Calculated properties

La2FeZnO6 (space group R-3), at 20 GPa by DFT (PBEsol) → softest optical mode frequency at q = 0 (negative if unstable) 77.45 cm⁻¹
Ga5P2As2Sb (space group R3m), at 1.5 GPa by DFT (PBEsol) → softest optical mode frequency at q = 0 (negative if unstable) 37.05 cm⁻¹